Simulation summary

* LuB₆ [Pm-3m, #221]: r²SCAN calculated band gap E_g 0.00 eV